First-principles data

PBEsol predicts that WSnO5 (space group C2) (+3% strain along [010], no Poisson relaxation) has an E(ε) − E(0) of 5.668 meV/atom and a stress along the uniaxial loading direction (positive for tension) of 5.489 GPa.
PET-OMat-S (machine-learned potential) gives GaNaTe2 (space group P-4m2) ((001) plane strained biaxially by +0.5%) an E(ε) − E(0) of 0.239 meV/atom and a mean in-plane stress σ_∥ (positive = tensile) of 0.214 GPa.
PBEsol predicts that magnesium metasilicate (space group P21/c) ((100) plane strained biaxially by +3%) has an E(ε) − E(0) of 9.139 meV/atom and a mean in-plane stress σ_∥ (positive = tensile) of 4.226 GPa.
r2SCAN predicts that eta-Sn4Au (space group Ccce) (shear strain of +1.5% between the [010] and [001] directions) (remark: doubtful) has an E(ε) − E(0) of 0.207 meV/atom.
r2SCAN predicts that CoIn2 (space group Fddd) (-0.75% uniaxial strain along [001]) has an E(ε) − E(0) of 0.507 meV/atom and a stress along the uniaxial loading direction (positive for tension) of -1.141 GPa.
GFN1-xTB (tight binding) gives Ni3CoSi4 (space group Pmc21) (-4.5% (001) biaxial strain, out-of-plane dimension fixed) (remark: doubtful: it relaxed to a cell whose proportions differ from the given one's by over 8%) an E(ε) − E(0) of 40.79 meV/atom and a mean in-plane stress σ_∥ (positive = tensile) of -12.29 GPa.
MACE-MPA-0 (machine-learned potential) predicts that Ti2HfVN4 (space group R3m) (+3% biaxial strain in the (0001) plane, other dimensions held) has an E(ε) − E(0) of 29.09 meV/atom and a mean in-plane stress σ_∥ (positive = tensile) of 14.82 GPa.
GFN1-xTB (tight binding) predicts that AgRh7 (space group Fm-3m) ((001) plane strained biaxially by -1.2%) has an E(ε) − E(0) of 3.119 meV/atom and a mean in-plane stress σ_∥ (positive = tensile) of -3.032 GPa.
MACE-MPA-0 (machine-learned potential) gives CuAg2Li3 (space group Amm2) ((001) plane strained biaxially by -2%) an E(ε) − E(0) of 2.751 meV/atom and a mean in-plane stress σ_∥ (positive = tensile) of -1.434 GPa.
MACE-MPA-0 (machine-learned potential) gives PtFeHf2Sb2 (space group I-42d) ((001) plane strained biaxially by -1.2%) an E(ε) − E(0) of 3.855 meV/atom and a mean in-plane stress σ_∥ (positive = tensile) of -2.605 GPa.
PBEsol predicts that silver dicyanamide (space group Pnma) ((001) plane strained biaxially by -1.5%) has an E(ε) − E(0) of 0.547 meV/atom and a mean in-plane stress σ_∥ (positive = tensile) of -0.299 GPa.
MACE-MPA-0 (machine-learned potential) predicts that Mn3GaVSe8 (space group R3m) (+1% biaxial strain in the (0001) plane, other dimensions held) has an E(ε) − E(0) of 1.204 meV/atom and a mean in-plane stress σ_∥ (positive = tensile) of 0.879 GPa.